DFT results

| crystal | case | functional | remark | result |
|---|---|---|---|---|
| Se on Si's site near the interface of pseudomorphic Si0.75Ge0.25 on Si(001) | distance from interface 1 into Si0.75Ge0.25 = 2.1 Å, 4 bonds to Si | hybrid DFT (HSE06) | one site in one model; this method missed its lab check | thermodynamic transition level ε(+1/0) relative to the Si valence band maximum 0.91 eV; E_CBM(Si) − ε(+1/0) 0.22 eV |
| V_N defect in the interface region of Si3N4 on Si(001) | 2.1 Å deep in a-Si3N4, measured from interface 1 | hybrid DFT (HSE06) | one site in one model; a lower state of another sort isn't counted; this method missed its lab check | thermodynamic transition level ε(+1/0) relative to the Si valence band maximum 0.59 eV |
| a Si vacancy near the interface of SiO2 on Si(111) | 4.7 Å into the Si from interface 2, at a site bonded to 4 Si | TASK | one site in one model; the same calculation in HSE06 missed its lab check | thermodynamic transition level ε(0/-1) relative to the Si valence band maximum 0.73 eV |
| O vacancy near the interface of HfO2/SiO2 on Si(001) (model 2) | a-HfO2 region, 1.1 Å from interface 3 (second interface of SiO2 with HfO2), 2-fold Hf, 1-fold Si coordinated | hybrid DFT (HSE06) | one site in one model; one charge is only metastable; includes a wider rearrangement of the stack; not converged with the cell's size; a lower structure may be missing; this method missed its lab check | thermodynamic transition level ε(+2/+1) relative to the Si valence band maximum 1.72 eV; E_CBM(Si) − ε(+2/+1) -0.60 eV; +2/+1 CTL referenced to the VBM of amorphous HfO2 4.55 eV; separation between the amorphous HfO2 conduction-band edge and the +2/+1 trap level, EC − Et 1.00 eV; +2/+1 CTL referenced to the VBM of amorphous SiO2 5.31 eV; separation between the amorphous SiO2 conduction-band edge and the +2/+1 trap level, EC − Et 2.16 eV |
| missing nitrogen atom with 2 added hydrogen atoms near the Si(001)/Si2N2O interface | in the silicon, 0.2 Å away from interface 1 | HISS | one site in one model; the same calculation in HSE06 missed its lab check | thermodynamic transition level ε(0/-1) relative to the Si valence band maximum 1.36 eV |
| La_Si close to the Si4O5N2–Si(001) interface | distance to interface 2 = 1.5 Å, in a-Si4O5N2, nearest neighbors 1 × N, 3 × O | DFT (r2SCAN) | one site in one model; one charge is only metastable; the same calculation in HSE06 missed its lab check | thermodynamic transition level ε(+1/0) relative to the Si valence band maximum -0.42 eV |
| interstitial H near the interface of pseudomorphic Ge on Si(001) | 0.0 Å into the Si from interface 1, bonded to 1 Ge + 1 Si at charge +1, bonded to 1 Si at charge -1 | hybrid DFT (HSE06) | one site in one model; one charge is only metastable; this method missed its lab check | thermodynamic transition level ε(0/-1) relative to the Si valence band maximum 0.63 eV; E_CBM(Si) − ε(0/-1) 0.50 eV |
| O vacancy near the interface in ZrO2/SiO2/Si(001) | d = 1.7 Å into a-SiO2 from the second SiO2–ZrO2 interface (#3), 2 Si nearest neighbours | hybrid DFT (HSE06) | one site in one model; includes a wider rearrangement of the stack; not converged with the cell's size; this method missed its lab check | thermodynamic transition level ε(+2/0) relative to the Si valence band maximum 0.16 eV; E_CBM(Si) − ε(+2/0) 0.97 eV; +2/0 CTL referenced to the VBM of amorphous ZrO2 3.46 eV; separation between the amorphous ZrO2 conduction-band edge and the +2/0 trap level, EC − Et 1.61 eV; +2/0 CTL referenced to the VBM of amorphous SiO2 3.99 eV; separation between the amorphous SiO2 conduction-band edge and the +2/0 trap level, EC − Et 3.49 eV |
| O vacancy near the interface in Al2O3/SiO2/Si(001) | 2.6 Å deep in a-SiO2 on the lower Si(001) face, interface 4, 2 Si neighbours | hybrid DFT (HSE06) | one site in one model; one charge is only metastable; the defect moves or rebonds away from this site; this method missed its lab check | thermodynamic transition level ε(+1/0) relative to the Si valence band maximum -0.57 eV; E_CBM(Si) − ε(+1/0) 1.70 eV; +1/0 CTL referenced to the VBM of amorphous Al2O3 2.60 eV; separation between the amorphous Al2O3 conduction-band edge and the +1/0 trap level, EC − Et 2.84 eV; +1/0 CTL referenced to the VBM of amorphous SiO2 3.08 eV; separation between the amorphous SiO2 conduction-band edge and the +1/0 trap level, EC − Et 4.39 eV |
| interstitial hydrogen near the interface between Al2O3 and Si(001) | 0.8 Å into the Si from interface 1, the upper (001) face of Si against Al2O3, bonded to 1 O at charge +1, bonded to 1 Si at charge -1 | DFT (r2SCAN) | one site in one model; one charge is only metastable; its rebonding leaves an atom further out short of a bond; its depth differs with its charge; the same calculation in HSE06 missed its lab check | thermodynamic transition level ε(+1/-1) relative to the Si valence band maximum 0.97 eV |
| In on Si's site with added H near the interface of HfO2 on Si(001) | 3.0 Å into the Si from interface 1, the upper (001) face of Si against HfO2 | hybrid DFT (HSE06) | one site in one model; its depth differs with its charge; this method missed its lab check | thermodynamic transition level ε(+1/0) relative to the Si valence band maximum 0.22 eV |
| an O vacancy near the interface of Hf0.5Zr0.5O2/SiO2 on Si(001) | 1.3 Å into the amorphous SiO2 from interface 4, the lower (001) face of Si against SiO2, at a site bonded to 2 Si | DFT (r2SCAN) | one site in one model; one charge is only metastable; the same calculation in HSE06 missed its lab check | thermodynamic transition level ε(+2/+1) relative to the Si valence band maximum -0.06 eV; thermodynamic transition level ε(+2/0) relative to the Si valence band maximum -0.66 eV; thermodynamic transition level ε(+1/0) relative to the Si valence band maximum -1.26 eV |